When Al4InAsSb4 in R3m is calculated with r²SCANh, the volume is 29 Å3/atom.
When GaInAs2 in I-42d is calculated with r²SCAN+D3(BJ), the volume is 25 Å3/atom.
We ran DFT (r2SCAN) on Ti2CaSrO6 in R3 and found that its volume is 13 Å3/atom.
When CuRb2Sc3O6 in C2/m is calculated with SevenNet-l3i5 (machine-learned potential), the volume is 15 Å3/atom.
We ran MACE-MPA-0 (machine-learned potential) on Cu2TlKCl4 in I222 and found that its volume is 30 Å3/atom.
We ran DFT-PBEsol on InGa3P2Bi2 in Amm2 and found that its volume is 27 Å3/atom.
We ran MACE-MPA-0 (machine-learned potential) on AlGa2As2Sb5 in R3m and found that its volume is 30 Å3/atom.
We ran BEEF-vdW on Mo2WNb in Imm2 and found that its volume is 16 Å3/atom.